- O vacancy with added 2 F near the interface of SiO2 on the polar faces of 4H-SiC, 5.0 Å into the a-SiO$_{2}$ from interface 1, (0001) Si face of 4H-SiC in contact with SiO$_{2}$: HSE (remark: one site in one model; shallow levels aren't counted) charge state of lowest formation energy for E$_{F}$ from E$_{v}$ to E$_{c}$ of 4H-SiC 0.00 e
- interstitial H in amorphous In2O3 (in cells of 150 atoms), 150-atom model no. 4, E$_{F}$ = E$_{CBM}$, chemical potential from ½H$_{2}$: r²SCAN (remark: a learned potential made the glass; the activation energy is too high, to judge by measurements on In-Ga-Zn oxides) ΔE$_{f}$(min) + ΔE$_{m}$(long-range) for charge state +1 -0.48 eV
- 2H-MoTe2 (P63/mmc) with I on 6.25% of the Te sites (1.6×10²¹ cm⁻³), bulk layered crystal, periodic array of neutral dopants, at the undoped r2SCAN+rVV10 lattice, site symmetry 3m, no spin-orbit coupling: TASK on r2SCAN+rVV10 geometries (remark: not checked against measurements; another form is close in energy, and other methods may prefer it; its carriers are neither clearly free nor bound) E_K − E$_{c}$ in the undoped host 0.027 eV, E$_{VBM}$ − E$_{v}$(K) in the undoped host 0.038 eV, change in the K-point valence valley depth below the VBM due to doping -0.145 eV
- transition state for inward diffusion of F at Ti$_{5}$Si$_{3}$(0001) with mixed Si/Ti termination, F areal density 2.1 × 10¹⁴ cm⁻², lowest-energy subsurface site no deeper than 2.15 Å ↔ lowest-energy site at 2.15–4.3 Å depth: rev-vdW-DF2 F height above the topmost atoms of the clean surface -2.49 Å, F–Ti NN distance 2.00 Å, partial charge on F from Bader analysis -0.85 e
- OsAl (space group Pm-3m), Li migration by the vacancy mechanism, on Os's site, paired with a vacancy of Os: r²SCAN QTAIM charge of Li in the ground-state configuration 0.83 e, m_Li, lowest-energy state 0 μ_B, ΔV$_{rel}$ (ground state) 0.6 Å³, minimum Li-Al distance in the ground state 2.62 Å, minimum Li-Os distance in the ground state 2.96 Å
- Al(C$_{2}$H$_{5}$)$_{2}$Cl(a) → Al(C$_{2}$H$_{5}$)Cl(a) + C$_{2}$H$_{5}$(a), RuAl(110), Al/Ru termination: rev-vdW-DF2 length of the breaking Al-C bond in the transition state 2.36 Å, imaginary frequency of the transition state (magnitude, rigid slab) 97 1/cm, net Bader charge of the adsorbate at the transition state 0.15 e, E$_{ZPE}$(TS) − E$_{ZPE}$(IS) -0.01 eV
- rutile SnO$_{2}$(110) hydroxylated to 4.7 terminal OH and 4.7 bridging OH per nm², O atom (in C2F3O2; bonded to C; accepting an H bond from O) of the adsorbed product of the step OH* + CF3COOH → O2CCF3* + H2O, 0.78 nm⁻² coverage: r2SCAN on r2SCAN+rVV10 geometries (remark: the product may have lower forms) O Bader charge (ground state) -1.19 e, Bader charge of O with the core hole (hole charge included) -0.68 e, ΔN$_{Bader}$ of the adsorbate (core-hole state minus ground state, overestimates charge transfer) 0.21
- Al3Zr (space group I4/mmm), free-standing 0.94 nm diameter [100] nanowire, D023 structure, 16 atoms per repeat, as Al12Zr4, 300 K, current along the wire: PBEsol on rescaled r2SCAN geometries (remark: not checked against measurements; its moments gain little, and may vanish with more k-points) G$_{ball}$ 6.07 G₀, G$_{ballistic}$/A 0.687 ×10¹⁵ S/m², conductance per unit cross section relative to bulk in the ballistic limit 1.56, electrical conductivity normalized to the bulk value for the same constant relaxation time 0.667, majority-spin ballistic conductance fraction G$_{maj}$/(G$_{maj}$ + G$_{min}$) 57 %
- polar orthorhombic HfO$_{2}$ doped with 3.12% Mg (cation-site basis) with both compensating (1.56%) and uncompensated (3.12%) vacancies on the O sites, zero stress, single Hf$_{31}$MgO$_{61}$ SQS, single domain, axis 1 ∥ long axis, axis 3 ∥ P (fluorite reference): r2SCAN+rVV10 (remark: not checked against measurements) C$_{11}$ 378 GPa, C$_{22}$ 388 GPa, C$_{33}$ 383 GPa, C$_{23}$ 129 GPa, C$_{13}$ 115 GPa, C$_{12}$ 148 GPa
- bare hexagonal La$_{2}$O$_{3}$(0001) surface, O atom (bonded to C; O-C 1.14 Å) of intact adsorbed Mo(CO)6, 0.83 nm⁻² coverage: HSE06 ΔSCF on r2SCAN+rVV10 geometries (remark: its lab check passed, but had no case like this; a bond of the surface opens; a little less sure, as it converged slowly) O 1s BE (vs. E$_{vac}$ of the adsorbate-free surface, one-point calibration to experiment) 538.20 eV
- the reaction Si3H8* → SiH3SiH2* + SiH3* on Ni/Si-terminated NiSi(111) precovered with 8.6 CO per nm², 1.16 nm² cell: optB88-vdW//rev-vdW-DF2 (remark: the same calculation in rev-vdW-DF2 missed its lab check on clean surfaces' barriers; the surface itself rearranges; the layer rearranges into a higher form than its reference, and a lower one may exist; the barrier may be too high, as the path starts above the reactants' lowest state) E$_{TS}$ − E(separately adsorbed products) 3.30 eV
- Cu (space group Fm-3m), cleavage fracture on a (100) plane decorated with Ru_Cu substitutional defects, 1 Ru per 4 primitive in-plane unit cells (planar density 3.92 × 10¹⁴ cm⁻²), electrically neutral cell, fracture plane between layers initially 1.79 Å apart: r²SCAN (remark: not checked against measurements) Griffith work of fracture after relaxation (both fracture surfaces together) 3.79 J/m^2
- fluorinated α-Al$_{2}$O$_{3}$(0001) with 10.2 F/nm², ligand transfer F* + SiHCl(CH3)2 → H* + SiFCl(CH3)2, which hands H to a top Al atom (originally bonded to 2 O and 2 F), 1.37 nm² supercell: ωB97M-V//r2SCAN+rVV10 (remark: not checked against measurements; the starting site has a lower form) E$_{ads}$ of the reactant prior to reaction (more negative = stronger binding) -0.52 eV, ΔE (separated reactants → separated products) 0.22 eV, energy of reaction from the isolated reactants to the adsorbed products, without desorption -0.33 eV, energy to desorb the gaseous product 0.55 eV
- 3C-SiC (space group F-43m), Ir$_\text{Si}$ defect, 3C polytype, charge 0, spin 1/2, about Cs symmetry, nucleus: C with 3 Si at 1.87 to 1.91 Å and 1 Ir at 1.99 Å, 1.99 Å from the atom with the most spin, mean of 2 alike: DD-PBE0 on HSE06 geometries (remark: probably depends on the cell's size) ¹³C isotropic hyperfine parameter a$_{iso}$ -0.94 MHz, ¹³C anisotropic hyperfine parameter b (A∥ = a + 2b) 4.56 MHz, spin-up minus spin-down electron count in the atom's Voronoi cell 0.048 electrons
- amorphous In-Ga-Zn oxide (In:Ga:Zn = 4:1:1), O atom (bonded to 1 In, 1 Ga and 1 Zn; 3.75 Å from the defect) at an O vacancy (charge +2; the missing O was bonded to 2 In, 1 Ga and 1 Zn; nearest metals Zn at 2.2 Å, Ga at 2.3 Å, In at 2.5 Å, In at 2.5 Å and Ga at 3.2 Å): r²SCAN (remark: such values missed their lab check; a learned potential made the glass; includes a lasting rearrangement of the glass) C_Q(¹⁷O) 5.11 MHz, EFG tensor asymmetry 0.47
- N$_{2}$O on Cl/Mo(110) at an Cl precoverage of 8.9 atoms/nm², supercell area of 1.12 nm²: rev-vdW-DF2 (remark: this method missed its lab check on clean surfaces; the layer rearranges into a higher form than its reference, and a lower one may exist; an adsorbed state may be short-lived) E$_{ads}$ (negative if bound) -1.04 eV
- one In atom on free-standing pristine monolayer h-BN, at 6% biaxial tension: HSE06+rVV10 on r2SCAN+rVV10 geometries (remark: not checked against measurements) activation energy for penetration of the sheet from the site where it lands 6.37 eV
- a Ga vacancy near the interface of Al2O3 on GaN(0001), 0.8 Å into the GaN from interface 1, the Ga face, (0001), of GaN against Al2O3: HSE (remark: one site in one model; the defect moves or rebonds away from this site; includes a wider rearrangement of the stack; this method missed its lab check) (+4/+3) charge transition level above the VBM of GaN 0.22 eV, (+3/+2) charge transition level above the VBM of GaN 1.57 eV, (+2/-1) charge transition level above the VBM of GaN 1.67 eV, (+2/-2) charge transition level above the VBM of GaN 1.67 eV
- O/Ru(0001) at θ = 1/4 ML, hcp hollow sites, (2×2), band of the C-C stretch of CH bonded to two C and Pt (mixed with the bend of CH bonded to two C and Pt; C-C stretch of CH3 bonded to C; the highest in wavenumber of 3 such; one mode per cell) at the reacting site after the step Pt(MeCp)Me3 → Pt(MeCp)Me2* + Me*, 1.0 nm² surface cell: r2SCAN+rVV10 (remark: not checked against measurements; the product may have lower forms) integrated IR absorption intensity per cell, polarised along the surface normal 12 km/mol
- dissociation of adsorbed SiF$_{3}$N(CH$_{3}$)$_{2}$ into adsorbed SiF$_{2}$N(CH$_{3}$)$_{2}$ and F on the Co/Si-terminated CoSi$_{2}$(110) surface: rev-vdW-DF2 (remark: this method missed its lab check; the saddle is mainly another motion than the bond's breaking) forward barrier E$_{a}$,fwd, referenced to the adsorbed reactant 0.56 eV, E$_{TS}$ − E(gas-phase reactant) -0.02 eV
- B diffusion along the Σ11 (332)[1-10] symmetric tilt grain boundary in bcc W: GGA-PBEsol (remark: the same calculation in r2SCAN missed its lab check) energy barrier for interstitial boron migration parallel to [1-10] 2.53 eV, energy barrier for interstitial boron migration parallel to [11-3] 1.05 eV
- NbC (space group Fm-3m), O$_\text{i}$ defect, alternative low-energy site, O kicks out a host C atom and occupies its site, coordinated by 6 Nb and 1 C, 0.36 Å from the nearest ideal C position, with host C displaced off-lattice: r2SCAN+rVV10 on rescaled r2SCAN geometries (remark: not checked against measurements) energy above the r2SCAN ground-state configuration (O coordinated by 6 Nb and 1 C, host C displaced from its lattice position, ZPE not included) 0.09 eV
- Si-N bond scission by aqueous H$_{3}$PO$_{4}$ in Si(NH$_{2}$)$_{2}$(OH)-NHSiH$_{3}$ (a model cluster for Si3N4), associative pathway, 2 additional explicit waters, etchant concentration 1 mol/L: LC-ωPBE-D3(BJ)/SMD//B3LYP-D4 (remark: this method missed its lab check) free energy of adduct intermediate IM3 with respect to the isolated reactants at 25 °C -70.8 kJ mol⁻¹, Gibbs free energy of the fourth transition state (Si-N bond cleavage) relative to the separated reactants at 25 °C -41.2 kJ mol⁻¹, ΔG$_{PC}$ relative to isolated reactants (T = 25 °C) -54.9 kJ mol⁻¹
- amorphous indium-gallium oxide (2:1 In:Ga), O atom (bonded to 3 In and 1 Ga at 1.85 to 2.36 Å) (the higher in coupling of 2 such), quenched, defect-free, sample ID 3: HSE06 on r2SCAN geometries (remark: such values missed their lab check; a learned potential made the glass; the sign means little, as η is near 1) C_Q(¹⁷O) 1.78 MHz